## PtNiSi (P4/nmm, No. 129)
MACE-MPA-0 (machine-learned potential) results
isotropic shear modulus μ (Hill approximation): 42.28 GPa
Young's modulus (Voigt–Reuss–Hill average): 118.5 GPa
elastic tensor component C$_{11}$: 240.0 GPa
elastic tensor component C$_{12}$: 186.3 GPa
elastic tensor component C$_{13}$: 162.3 GPa
elastic tensor component C$_{33}$: 312.6 GPa